Calculated properties

When a neutral Ge atom on Si's site in bare Si(001)-(2×1) surface, biaxial strain −3.0% (in-plane supercell area 2.22 nm²) is calculated with r2SCAN+rVV10, the mean length of the Ge atom's bonds to the host (in the top atomic layer) is 2.44 Å, the mean length of the Ge atom's bonds to the host (in the second atomic layer) is 2.39 Å, the mean length of the Ge atom's bonds to the host (in the third atomic layer (between the dimer rows)) is 2.38 Å, the mean length of the Ge atom's bonds to the host (in the third atomic layer (under a dimer row)) is 2.38 Å, the mean length of the Ge atom's bonds to the host (in the fourth atomic layer (between the dimer rows)) is 2.38 Å and the mean length of the Ge atom's bonds to the host (in the fourth atomic layer (under a dimer row)) is 2.35 Å.

When the reaction Ge (adatom) + Ga (top layer) → Ge (top layer) + Ga (adatom) (incorporation of an adatom) on adsorbate-free GaN(10-10) (in-plane supercell area 1.32 nm²) is calculated with r2SCAN+rVV10, the mean length of the Ge atom's bonds to the host (as an adatom) is 2.29 Å and the mean length of the Ge atom's bonds to the host (in the top layer) is 2.21 Å.